amorphous In-Ga oxide (In:Ga = 1:1), O atom (bonded to 3 In and 1 Ga at 1.91 to 2.25 Å), defect-free, quenched sample 1 | r2SCAN with semicore states (remark: such values missed their lab check; a learned potential made the glass) | quadrupole coupling C_Q of ¹⁷O 3.00 MHz
amorphous InGaZnO4 of low density (5.24 g/cm³), O atom (bonded to 2 In and 1 Zn; 3.51 Å from the defect) at an O vacancy (charge 0; the missing O was bonded to 1 In, 1 Ga and 1 Zn; nearest metals In at 1.4 Å, Ga at 1.4 Å, Zn at 2.6 Å, Zn at 3.4 Å and Zn at 3.5 Å) | HSE06 on r2SCAN geometries (remark: such values missed their lab check; a learned potential made the glass) | quadrupole coupling C_Q of ¹⁷O 4.72 MHz
a-GaZnO (Ga:Zn = 5:1), O atom (bonded to 3 Ga and 1 Zn at 1.83 to 2.24 Å), sample 1, generated by quenching, no defect introduced | HSE06 on r2SCAN geometries (remark: such values missed their lab check; a learned potential made the glass; the sign means little, as η is near 1) | quadrupole coupling C_Q of ¹⁷O -4.20 MHz
amorphous mixed oxide of indium, gallium and zinc in the atomic proportions 3:1:1, O atom (bonded to 3 In; to 4 In without the defect; 3.29 Å from the defect) at an O vacancy holding two H (charge 0; as two H on metals; the missing O was bonded to 3 In and 1 Ga; nearest metals Ga at 1.8 Å, In at 2.3 Å, In at 2.7 Å, In at 2.7 Å and In at 3.4 Å) | HSE06 on r2SCAN geometries (remark: such values missed their lab check; a learned potential made the glass; the sign means little, as η is near 1) | quadrupole coupling C_Q of ¹⁷O 5.04 MHz